First-principles data

Task: estimate the BSE on r2SCAN result for CuBe2GaTe4 (I-42m).
Answer: linear dichroism in Be K-edge XAS 5.30 Mb and energy of the first Be K-edge peak below the conduction band minimum (BSE) -0.4 eV

Task: estimate the r2SCAN+U result for Zn3Mo2O8(TeO3) (C2/m).
Answer: static relative permittivity 12.6

Task: estimate the DFT-r2SCAN result for Fe3SiZr2 (P6_3/mmc).
Answer: mean interband contribution to Im ε between 800 and 2500 nm 41.9, mean absorption cross section per unit volume of a small sphere in water at wavelengths from 700 to 1350 nm 3.5 μm² per μm³ and mean absorption cross section per unit volume of a small sphere in water at wavelengths from 400 to 700 nm 12.6 μm² per μm³

Task: estimate the DFT-r2SCAN result for hexagonal close-packed Li.
Answer: volumetric mass density 0.55 g/cm3, decomposition energy (negative if stable) -1 meV/atom, cohesive energy 1.58 eV/atom and density of states at the Fermi level 0.46 per eV per atom
Measurements on Li (P63/mmc) find a density of 0.544 g/cm³ (hcp, 78 K, X-ray diffraction). Measurements on Li (bcc, Im-3m) find a cohesive energy of 1.63 eV per atom.

Task: estimate the r2SCAN+rVV10 result for HgSb2Si (I-42d).
Answer: volumetric mass density 6.56 g/cm3, decomposition energy (negative if stable) 128 meV/atom and cohesive energy 2.66 eV/atom

Q: What does r2SCAN, from the optical spectrum give for 1T-RhTe2 (P-3m1)?
A: The free-carrier plasma frequency ω_p is 5.36 eV.

Q: What does r2SCAN+D4 give for AsTe2Zr2 (R-3m)?
A: The formation energy is -1.19 eV/atom.

Q: What does DFT-r2SCAN give for a (001)-oriented Cu2HgSe2SiTe2 surface (Fmm2) (remark: may be polar)?
A: The E_surf is 0.69 J/m2.

Q: What does DFT-r2SCAN give for AcAg4Tl (F-43m)?
A: The shear modulus is 27 GPa and the modulus of elasticity in tension is 72 GPa.

Q: What does Meep, on r2SCAN give for N4Sc3Ta (Cmmm)?
A: The wire-grid PER at 365 nm is 8.1 dB and the WGP transmission T (λ = 365 nm) is 77 %.

Q: What does DFT-r2SCAN give for Hf5N2 (C2/c)?
A: The mean atomic volume is 16.4 Å3/atom.

Q: What does r2SCANh give for La3LiO9Ti2 (P2_1/c)?
A: The calculated band gap is 4.11 eV.

Q: What does G0W0@r2SCAN (with r2SCAN's spin-orbit coupling added) give for BiIrS (P2_13)?
A: The calculated min. direct gap (G0W0, incl. SOC) is 1.38 eV and the calculated difference between the direct and fundamental band gaps (G0W0+SOC) is 0.30 eV.

Task: estimate the DFT-r2SCAN result for AuBa2In5 (Amm2).
Answer: volumetric mass density 7.21 g/cm3, decomposition energy (negative if stable) 80 meV/atom, cohesive energy 2.99 eV/atom and density of states at the Fermi level 0.38 per eV per atom

Task: estimate the DFT (LDA) result for ordered Mg0.25Cd0.75 (P6_3/mmc).
Answer: shear modulus 17 GPa and modulus of elasticity in tension 48 GPa
Experiment gives it a shear modulus of 11 GPa (Voigt average from measured stiffnesses).

Q: What does DFT-r2SCAN give for CaO3Te (P2_1)?
A: The lattice thermal conductivity κ_a at 300 K from r2SCAN BTE calculations is 0.70 W/(m·K), the r2SCAN lattice thermal conductivity κ_L in the b direction at 300 K from the phonon Boltzmann equation is 1.19 W/(m·K), the lattice thermal conductivity κ_L in the c direction at 300 K from the phonon BTE with the r2SCAN functional is 1.27 W/(m·K), the Λ_50 at 300 K (phonon BTE, r2SCAN) is 25.6 nm, the isotropic average of the lattice thermal conductivity tensor at 300 K without isotopic disorder (phonon Boltzmann equation, r2SCAN meta-GGA) is 1.04 W/(m·K) and the Γ_4ph/Γ_total of heat-carrying phonons at 300 K (r2SCAN, BTE) is 14.9 %.

Task: estimate the DFT-r2SCAN result for AgLaTe2 (P2_1/c).
Answer: bulk modulus 45 GPa

Q: What does DFT-PBEsol give for half-Heusler MgPtSb?
A: The bulk modulus is 102 GPa.

Task: estimate the DFT-r2SCAN result for BaLaMgO6Ru (Cm).
Answer: calculated band gap 1.21 eV

Q: What does DFT-PBEsol give for SbSc3Se2 (C2/c)?
A: The formation energy is -1.44 eV/atom.

Q: What does DFT-r2SCAN give for KInTe2 (I4/mcm)?
A: The volumetric mass density is 4.82 g/cm3 and the cohesive energy is 2.84 eV/atom.

Task: estimate the anisotropic Eliashberg theory in r2SCAN result for Sc4GaS2 (Cmcm).
Answer: r2SCAN superconducting critical temperature from the anisotropic Eliashberg equations with any spin–orbit coupling (SOC) correction applied 0.7 K

Task: estimate the DFT-r2SCAN result for a (121)-oriented LiO4PbTl surface (Imma).
Answer: E_surf 0.79 J/m2

Task: estimate the DFT-r2SCAN result for OSiSr3 (Pnma).
Answer: net magnetic moment μ 0.00 μB per atom

Q: What does DFT-r2SCAN give for ReScSi (Pnma)?
A: The photon-energy span of the hyperbolic band is 0.00 eV, the C* (CIE L*C*h) is 1, the lightness index L* is 75, the red–green coordinate a* is -1, the b* is -1 and the minimum ħω_p over polarizations is 2.42 eV.

Task: estimate the a fit to the RPA's screening (on r2SCAN's bands) result for Ga2Ge4O12 (P-1).
Answer: inverse screening radius 1.36 Å⁻¹

Task: estimate the DD-r2SCANH with spin-orbit coupling result for CaO5Zn4 (P3m1).
Answer: difference between the lowest direct and fundamental band gaps (E_dir − E_g) in DD-r2SCANH 0.00 eV

Task: estimate the r2SCAN+rVV10 result for BeMgP4Si2 (I-4).
Answer: bulk modulus 90 GPa

Q: What does DFT-PBEsol give for AlCuSeTe (Cc) (temperature: 300)?
A: The PBEsol phonon thermal conductivity in the c direction at 300 K from the Boltzmann transport equation is 7.45 W/(m·K).

Task: estimate the DFT-r2SCAN result for a (103)-oriented O9Sb2SrTa2 surface (I4/mmm) (remark: perhaps lowered by a distortion).
Answer: E_surf 0.69 J/m2

Task: estimate the DD-r2SCANH with spin-orbit coupling result for AlInTe3 (Cc).
Answer: difference between the lowest direct and fundamental band gaps (E_dir − E_g) in DD-r2SCANH 0.25 eV

Task: estimate the DFT-r2SCAN result for Ba3Pt2Zn3 (Cmcm).
Answer: net magnetic moment μ 0.00 μB per atom